Calculated properties

When the band of the Hf-N stretch of N bonded to two C and Hf (mixed with the skeletal bend at N bonded to two C and Hf; the 3rd highest in wavenumber of 3 such; one mode per cell) at the reacting site after the step O-H* + Hf(NEtMe)4 → O-Hf(NEtMe)3* + HNEtMe on amorphous SiO2 with a surface OH density of 4.1 nm⁻² (cell covering 1.5 square nanometres) is calculated with r2SCAN+rVV10 (remark: not checked against measurements; one small patch, and a learned potential made the glass; the product may have lower forms), the integrated IR absorption intensity per cell, polarised along the surface normal is 1.0 km/mol.
When the reaction Zn-O + HF → Zn-F + H-O of one molecule with one Zn-O bond in ZnSnO3 (amorphous) (single representative site, r(Zn–O) = 1.99 Å, 4 O on the attacked Zn, 4 Zn on the leaving O, angles to the bond 90°/109°/113°) is calculated with r2SCAN+rVV10 (remark: this method missed its lab check on reaction energies; a learned potential made the glass; other bonds change too; the search is unsure in glasses with a metal; the molecule falls apart with no barrier), the ΔrE relative to the infinitely separated molecule and glass, negative if exoergic is -0.08 eV.
We ran harmonic transition-state theory on optB88-vdW//rev-vdW-DF2 on SiH3SiH2SiH2* → SiH3SiH2* + SiH2* on Si/Ti-terminated Ti5Si3(0001) (remark: the same calculation in rev-vdW-DF2 missed its lab check on barriers; the program warned about an electronic state; an adsorbate has partly split; only an estimate, as no saddle converged) and found that its lg(k_fwd/s⁻¹) at 200 °C is 3.9, its lg(k_fwd/s⁻¹) at 300 °C is 5.5 and its lg(k_fwd/s⁻¹) at 400 °C is 6.6.
We ran r2SCAN+rVV10 on the band of the bend of CH bonded to two C and Ru (the 5th highest in wavenumber of 6 such; one mode per cell) at the reacting site before the step C5H5* → C5H4* + H* (earlier: Cp is adsorbed alone) on Ru(0001) (clean) (cell covering 1.0 square nanometres) (remark: such values missed their lab check in r2SCAN+rVV10) and found that its ν̃_harm is 885 cm^-1.
We ran r2SCAN with semicore states on an In atom (bonded to 4 O at 2.03 to 2.09 Å) in amorphous In-Ga-O with In:Ga = 3:1 (quenched sample no. 8, free of defects) (remark: such values missed their lab check, which had only other elements; a learned potential made the glass) and found that its ¹¹⁵In quadrupolar coupling constant C_Q is 231 MHz.
When substitutional niobium in Ge-I (at the measured lattice, charge -1, spin 1, about Td symmetry, nucleus: Nb with 4 Ge at 2.53 Å, part of the defect and with the most spin) is calculated with DD-PBE0 on HSE06 geometries (remark: transition-metal guests' couplings missed their lab check; the orbital term is left out, and may be large), the anisotropic hyperfine constant b of ⁹³Nb (A∥ = a + 2b) is 0.00 MHz.
When a surface Ge atom (bonded to O, Ge and 2 Si; 2.8 Å below the adsorbate-free surface's top heavy atom) beside reacted F2 (split into 2 × F (on Si)) on dimer-reconstructed Si0.5Ge0.5(100) bearing OH on Si and H on Ge in all dimers, in an alternating left-right pattern along the row (0.82 nm⁻² coverage) is calculated with r2SCAN ΔSCF on r2SCAN+rVV10 geometries (remark: one random arrangement of the alloy; a 3p hole stands in for the 3d one; other products may be lower), the binding energy Eb of the germanium 3d5/2 level with respect to the vacuum level of the surface without adsorbates (calibrated to one measured line) is 34.07 eV, the ΔBE(Ge 3d5/2) vs. the substrate peak is 0.76 eV, the initial-state term of ΔEB(Ge 3d5/2) relative to the substrate line is 0.51 eV and the Ge 3d5/2 final-state shift vs. the substrate line is 0.25 eV.
When the third activated complex of the reaction in which H3PO4 splits the aluminum–phosphorus bond of Al(OH)2(H2O)-PH2 (a cluster mimicking AlP) in aqueous solution (3 further explicit waters, etchant at 1 mol/L, a path on which the metal first binds the new group; at this point: H transfer) is calculated with B3LYP-D4/C-PCM, the Al–P(leaving group) distance is 2.481 Å and the magnitude of the imaginary wavenumber is 1196 cm^-1.
We ran r2SCAN+rVV10 on the reaction Ti-O + CH3OH → Ti-OCH3 + H-O of one molecule with one Ti-O bond in TiO2 (amorphous) (local geometry of one site selected for a low transition state: Ti–O 2.08 Å, Ti–O–Ti 143°, 5 O nearest neighbours at the attacked Ti, 2 Ti at the leaving O) (remark: a learned potential made the glass; other bonds change too; the attacked bond doesn't fully break) and found that its ZPE(TS) − ZPE(free gas) − ZPE(empty glass) is -0.01 eV and its zero-point vibrational energy correction to the reaction energy (isolated molecule and bare glass as reactants) is 0.08 eV.
When As on O's site in monoclinic HfO2 (space group P21/c) (threefold O site, charge +1, As relaxed off the site, like an interstitial beside a vacancy) is calculated with GGA-PBEsol, the distance r(As–Hf) to the 2nd nearest of the Hf atoms adjacent to As or to its site before relaxation is 2.58 Å, the k_stretch(As–Hf) for the 2nd nearest Hf neighbouring As or its starting site is 8.3 eV/Å², the interatomic distance from As to its 3rd nearest O among the neighbours of As and of its original site is 3.09 Å, the As–O bond-stretching force constant (3rd closest O atom among the neighbours of As and of its original site) is 1.7 eV/Å², the As–O distance (4th nearest O among the neighbors of As and of its original site) is 3.14 Å and the As–O stretching force constant for the 4th nearest O among the neighbors of As and of its initial site is 1.0 eV/Å².
We ran rev-vdW-DF2//r2SCAN+rVV10 on the reaction SiH2Cl* → SiH2* + Cl* (decomposition of an adsorbed fragment; the group's Cl moves to a surface Si atom that is three or more bonds from its site, and its Si atom bonds to a surface Si atom that is two bonds from its site) at the two atoms of one dimer (Si-SiH2Cl and Si-Cl) on otherwise clean Si(001)-2×1 under −3.0% in-plane strain (cell cross-section 2.22 nm² parallel to the surface) (remark: r2SCAN+rVV10 missed its lab check on barriers; a state with two lone dangling bonds may have a lower, spin-polarized form; the reference surface relaxed to a lower form) and found that its activation barrier is 0.36 eV and its barrier for the reverse reaction is 0.56 eV.
We ran transition-state theory on rev-vdW-DF2//r2SCAN+rVV10 on the reaction AlMe3 → AlMe2* + Me* (dissociative adsorption) on uncovered Ag(111) surface (cell cross-section 1.15 nm² parallel to the surface) (remark: r2SCAN+rVV10 missed its lab check on barriers) and found that its log k (base 10, s⁻¹) referenced to the adsorbed state, T = 300 °C is 7.2 and its log k (base 10, s⁻¹) referenced to the adsorbed state, T = 400 °C is 8.1.